clean (110) surface of molybdenum in comparison with amorphous SiO2 bearing 4.1 OH per square nanometer, initial uptake of Mo(CO)6 after the inhibitor pyridine (100 Pa; a full layer wherever it stays), precursor at 10 Pa / transition-state theory on r²SCAN+rVV10 (no better than guessing on published processes) (remark: this method missed its lab check on sticking probabilities; first steps on ideal surfaces, not a film's selectivity; one patch of a glass that a learned potential made; the slab has a lower form; this approach missed its lab check on selectivity; uptake on Mo(110) is rough) / log10 of the uptake rate on Mo(110) over that on SiO2 (150 °C) -30.7 / log10 of the uptake rate on Mo(110) over that on SiO2 (250 °C) -25.5 / log10 of the uptake rate on Mo(110) over that on SiO2 (350 °C) -21.9